Calculated properties

formula & space group & functional & cell volume per atom [Å3/atom] \\
\hline
C$_{16}$H$_{18}$O$_{2}$ & Fdd2 & r²SCAN+rVV10 & 8.8 \\
Cu$_{3}$Zr & Fm$\bar{3}$m & r²SCAN & 14.2 \\
VNiCs$_{2}$S$_{4}$ & C2/c & r²SCAN+rVV10 & 27.9 \\
CdPuO$_{8}$Te$_{2}$ & C2/m & r²SCAN+rVV10 & 15.3 \\
Cs2AgCl5 & I4mm & r²SCAN+rVV10 & 32.1 \\
RuMnHf$_{2}$ & Fm$\bar{3}$m & r²SCAN & 16.7 \\
Au$_{3}$AgAc$_{2}$ & Pmm2 & r²SCAN & 26.5 \\
RbPuVCl6 & P-31c & r²SCAN+U+rVV10 & 31.3 \\
CoCsBr$_{4}$ & I4$_{1}$22 & r²SCAN+U+rVV10 & 42.3 \\
Pu$_{2}$PoO$_{6}$ & P$\bar{3}$m1 & r²SCAN & 13.2 \\
Pa$_{2}$CaBa$_{3}$O$_{9}$ & P$\bar{3}$m1 & r²SCAN & 17.2 \\
Be4H7Cl & Pmn21 & r²SCAN & 9.7 \\